Computed values

We ran LDA on a neutral vacant N site (site 1 of 2) in HfTi3C2N2 (Pmm2) (supercell of 32 atoms) and found that its D(E) averaged from about 0.4 eV below to about 0.4 eV above E_F is 0.291 states/eV per atom.

We ran PBE+D3(BJ) on a 2D sheet of 2H-tantalum disulphide (1 layer thick) and found that its D(E) averaged from about 0.2 eV below to about 0.2 eV above E_F is 0.747 states/eV per atom.

We ran LDA on Al substituting for Cd (site 2 of 2) in MgCd2Zn3O6 (P3m1) (1 in 6) and found that its lattice parameter a is 3.292 Å, its lattice constant c is 15.97 Å, its doped-site bond distance d_avg, averaged over the 4 nearest neighbours is 1.772 Å and its relative change in mean atomic volume is -2.063 %.

We ran LDA on the Ti3AgS3(0001) surface (P6_3/mmc) (11.2 Å thick film) and found that its D(E) averaged from about 0.2 eV below to about 0.2 eV above E_F is 1.008 states/eV per atom.

We ran PBE on sapphire (aluminium oxide) and found that its Voigt–Reuss–Hill shear modulus is 146.6 GPa, its Young's modulus (Voigt–Reuss–Hill average) is 363.2 GPa, its elastic modulus C11 is 450.8 GPa, its elastic modulus C12 is 149.1 GPa, its elastic modulus C13 is 107.4 GPa and its elastic modulus C33 is 453.6 GPa. In experiments on it, the shear modulus is 163 GPa (ceramic, pore-free), the Young's modulus is 390 GPa (99% Al2O3 ceramic), the C11 is 497 GPa (sapphire, single crystal), the C12 is 160 GPa (sapphire, 293 K), the C13 is 116 GPa (trigonal (rhombohedral), single crystal) and the C33 is 498 GPa (trigonal (-3m), single crystal).

When a sheet of Ta2ZnSe5 is calculated with PBE, the average nearest-neighbour interatomic distance is 2.496 Å, the thickness t measured between outermost atomic centres is 4.643 Å, the lattice parameter a is 3.565 Å, the cell length b is 15.94 Å and the mean bond length at the Zn site for 4-fold coordination is 2.437 Å.

When Mo2CuAl5 (P4/mmm) is calculated with PBEsol, the D(E) averaged from about 0.4 eV below to about 0.4 eV above E_F is 0.196 states/eV per atom.

We ran r2SCAN on the (100) surface of Al5P3Sb2 (I-4m2) (8.1 Å film) and found that its conduction band minimum below the vacuum level is 4.27 eV.

We ran LDA on a 2D sheet of β-gallium monosulfide (3-layer) and found that its cleavage energy E_cl is 0.14 J/m^2.

When ordered Zn0.5Cd0.5Te (P-4m2) is calculated with LDA (remark: doubtful), the mean high-frequency relative permittivity is 9.483 and the long-wavelength index of refraction (isotropic average) is 3.079.

When the FeW3(110) surface (Fm-3m) (4.4 Å thick film) is calculated with MACE-MPA-0 (machine-learned potential), the surface energy is 2.73 J/m^2.

We ran PBEsol on the InGaPAs(11-20) surface (P3m1) (4.1 Å thick film) and found that its valence band maximum below the vacuum level is 5.54 eV.

When NbW2MoS8 (P-6m2) is calculated with r2SCAN+SOC (remark: doubtful), the D(E) averaged from about 0.4 eV below to about 0.4 eV above E_F is 0.184 states/eV per atom.

We ran SevenNet-l3i5 (machine-learned potential) on a neutral O vacancy (next to 1 Ti and 2 Zr) in HfTiZr2O8 (C222) (36-atom cell, from the pure elements) and found that its E_f is 5.61 eV.

When tungsten mononitride (WN) (P6_3mc) is calculated with PBE, the formation enthalpy is -0.09 eV per atom. When WN (phase not stated) is measured, the formation enthalpy is -24 kJ/mol.

We ran rev-vdW-DF2 on TaSiC2 (R3m) and found that its D(E) averaged from about 0.2 eV below to about 0.2 eV above E_F is 0.388 states/eV per atom and its mean Fermi velocity ⟨v_F⟩ is 3.643 10⁵ m/s.

When the ordered Ge0.5Si0.5O2(010) surface (Cmmm) (12.3 Å thick film) is calculated with WC (remark: doubtful: it includes the strain energy of another functional's geometry), the surface energy is 1.11 J/m^2.

When the TaNb3AsP3(010) surface (Cm) (6.7 Å thick film) is calculated with PBE, the D(E) averaged from about 0.2 eV below to about 0.2 eV above E_F is 0.607 states/eV per atom.

When the ordered Ga0.5Al1.5O3(11-20) surface (R-3) (9.8 Å thick film) is calculated with r2SCAN, the conduction band minimum below the vacuum level is 3.94 eV.

When the ordered PdTe0.5Se1.5(100) surface (P2_1) (18.2 Å thick film) is calculated with PBE, the average nearest-neighbour interatomic distance is 2.460 Å, the film thickness measured between the outermost atomic centers is 17.19 Å and the minimum atomic pair distance r_min is 2.403 Å.

When the In2AlSbAs2(11-20) surface (P3m1) (8.7 Å thick film) is calculated with PBE, the surface energy is 0.37 J/m^2.

When Si replacing As (site 1 of 2) in ordered GaP0.2As0.8 (Cm) (on 1 of 12 sublattice sites) is calculated with PET-OMat-S (machine-learned potential), the energy of substitution is 1.08 eV.

We ran LDA on Ba2IrO4 (I4/mmm) and found that its formation enthalpy is -2.32 eV per atom.

When strontium sulphite (SrSO3) (P2_1/m) is calculated with PBE, the crystallographic density D_x is 3.768 g/cc, the average nearest-neighbour interatomic distance is 1.767 Å, the lattice parameter a is 4.478 Å, the cell length b is 5.341 Å, the lattice constant c is 6.459 Å and the cell angle beta (conventional cell) is 106.9 deg. Measurements on SrSO3 (orthorhombic) find a density of 3.9 g/cm³.

We ran PBEsol on the (11-20) surface of ZrTaC2 (R-3m) (4.8 Å film) and found that its average nearest-neighbour interatomic distance is 2.178 Å, its film thickness measured between the outermost atomic centers is 3.180 Å and its minimum atomic pair distance r_min is 2.140 Å.

We ran PBEsol on ordered Hf0.5Zr0.5 (P-6m2) and found that its lattice parameter a is 3.174 Å and its lattice constant c is 5.055 Å.

When Pt3Te3SeS2 (R3) is calculated with PET-OMat-S (machine-learned potential), the elastic modulus C44 is 30.83 GPa, the max. Γ phonon freq. (computed cell) is 254.3 cm^-1, the polycrystalline Poisson's ratio ν (Hill average) is 0.223, the longitudinal wave velocity of the polycrystalline aggregate is 3.223 km s⁻¹, the v_t (polycrystal) is 1.925 km s⁻¹ and the θ_D from the mean sound velocity is 224.4 K.

We ran PBE+D3(BJ) on HgSbS3 (P-1) and found that its hole effective mass m_h* harmonically averaged over directions is 0.530 m₀.

When zinc metatitanate (ZnTiO3) (Pna2_1) is calculated with PBE, the frequency of the lowest Γ-point optical mode (negative values denote imaginary frequencies) is 60.58 cm^-1.

When iron platinum (FePt) (R-3m) is calculated with revPBE, the D(E) averaged from about 0.2 eV below to about 0.2 eV above E_F is 0.737 states/eV per atom, the mean Fermi velocity ⟨v_F⟩ is 4.581 10⁵ m/s, the spin polarization near E_F is -49.45 % and the max. atomic spin moment m_s is 2.894 Bohr magnetons. As measured, FePt (CuAuI type, P4/mmm) has an ordered moment of 2.8 μB (for Fe, 300 K, ordered, moment parallel to c, neutron diffraction).

We ran PET-OMat-S (machine-learned potential) on a 2D sheet of TaSnS4 (P2/m) (1 layer thick) (remark: doubtful: it includes the strain energy of another functional's geometry) and found that its formation enthalpy is -0.69 eV per atom.

We ran PBEsol on Bi replacing Ge (4-fold site) in ordered Ge2.5Si0.5N4 (R-3m) (on 1 of 10 sublattice sites) (remark: doubtful) and found that its total spin moment m_s of the cell is 0.334 Bohr magnetons and its max. atomic spin moment m_s is 0.052 Bohr magnetons.